Calculated properties

Calculations on the (1 1 0) surface of cubic Cl₆Cs₂Ru in No. 225 (3.6 Å film) with r²SCAN yield an ionization energy of 5.80 eV.
With r2SCAN+D3(BJ), we obtain for a free-standing 2D crystal of tetragonal O₅PV in No. 129 (1 layer) an ionization energy of 8.05 eV.
Calculations on a neutral Se-on-Pd antisite in a sheet of Pd2Se3 (20-atom cell) with HISS yield an ionization energy of 5.70 eV.
With MS1, we obtain for a sheet of WMoS2Se2 in P2/m (1 layer) (remark: doubtful) an ionization energy of 5.98 eV.
With r2SCAN+rVV10, we obtain for the (1 0 0) surface of monoclinic GeSi₂Sn in No. 10 (20.0 Å film, hydrogen-capped) an ionization energy of 4.21 eV.
With SOGGA, we obtain for the (1 0 0) surface of tetragonal AgGeInO₄ in No. 82 (13.5 Å film) an ionization energy of 7.00 eV.
With vdW-DF2, we obtain for the (1 1 0) surface of orthorhombic AsCaPt in No. 26 (3.9 Å film) an ionization energy of 2.66 eV.
Calculations on a free-standing 2D crystal of monoclinic Cl₂O₂Pb₂Sr in No. 12 (3 layers) with HISS yield an ionization energy of 6.98 eV.
With r²SCAN, we obtain for the (112̄0) surface of rhombohedral Sc₂Te₃ in No. 148 (10.6 Å film) an ionization energy of 5.74 eV.
Calculations on the (0 1 0) surface of monoclinic BeHg₄Te₅ in No. 8 (4.5 Å film) with r²SCAN yield an ionization energy of 5.31 eV.
With GGA-PBEsol, we obtain for the (1 1 0) surface of tetragonal Al₂CS in No. 122 (10.6 Å film) an ionization energy of 5.27 eV.
Calculations on a free-standing 2D crystal of In₂SSi₂Te₅ with PBEsol+D3(BJ) (remark: doubtful) yield an ionization energy of 5.36 eV.
Calculations on the (1 0 1) surface of tetragonal Lu₂MoO₆ in No. 121 (7.7 Å film) with HISS yield an ionization energy of 8.18 eV.
With r²SCAN, we obtain for the (112̄0) surface of trigonal ILaNiO₆ in No. 149 (10.4 Å film) an ionization energy of 6.11 eV.
Calculations on Br substituting for I (site 2 of 2) in a sheet of Bi2STeI2 (1 in 12) with r²SCAN (remark: doubtful) yield an ionization energy of 6.39 eV.
With r²SCAN, we obtain for the (0 1 0) surface of orthorhombic AuS₂ScSeSn in No. 63 (14.0 Å film) an ionization energy of 5.05 eV.
With r2SCAN+SOC, we obtain for the (1 0 0) surface of monoclinic RuSeSn in No. 14 (11.8 Å film) an ionization energy of 4.01 eV.
With LDA, we obtain for the (0 0 1) surface of tetragonal SSn in No. 129 (5.7 Å film) an ionization energy of 4.64 eV. Experimentally, SSn (Pnma) has an ionisation energy of 4.71 eV (single crystal, 300 K, XPS).
Calculations on the (0 1 0) surface of orthorhombic HfO₈RuW₂ in No. 35 (3.4 Å film) with r2SCAN+rVV10 yield an ionization energy of 6.68 eV.
Calculations on a free-standing 2D crystal of Pb₂SSe with r²SCAN (remark: doubtful) yield an ionization energy of 4.54 eV.
Calculations on the (0 1 0) surface of monoclinic Cl₂K in No. 12 (10.8 Å film) with r²SCAN yield an ionization energy of 5.76 eV.
Calculations on a free-standing 2D crystal of 12H-CdI₂ in No. 164 (3 layers) with rev-vdW-DF2 yield an ionization energy of 6.42 eV.
With r²SCAN, we obtain for the (0001) surface of trigonal CeCl₆Cs₂ in No. 164 (12.0 Å film) an ionization energy of 7.28 eV.
Calculations on the (1 1 1) surface of cubic Ba₂H₆Os in No. 225 (4.6 Å film) with rVV10 yield an ionization energy of 2.68 eV.
With TASK, we obtain for a sheet of Nb2Sn3S10 in C2/m (2 layers) an ionization energy of 5.82 eV.
With r²SCAN, we obtain for the (1 0 0) surface of orthorhombic Ag₃PTe₄ in No. 31 (13.0 Å film) an ionization energy of 4.64 eV.
Calculations on the (0 0 1) surface of cubic CrF₆La in No. 225 (4.2 Å film) with GGA-PBEsol yield an ionization energy of 5.03 eV.
With r2SCAN+D3(BJ)-ATM, we obtain for the (001) surface of K2CdGeSe4 in I-42m (16.9 Å film) an ionization energy of 5.59 eV.
Calculations on a sheet of Tl2O in R-3m (1 layer) with rev-vdW-DF2 yield an ionization energy of 4.99 eV.
With GGA-PBEsol, we obtain for the (0 1 0) surface of monoclinic As₂Ga₂InSb in No. 8 (6.3 Å film) an ionization energy of 4.89 eV.
Calculations on S substituting for I (site 1 of 2) in a sheet of ZrI2 (1 in 24) with HISS (remark: doubtful) yield an ionization energy of 4.46 eV.
Calculations on the (1 0 1) surface of tetragonal AsBa₄P in No. 123 (8.8 Å film) with HSE yield an ionization energy of 1.81 eV.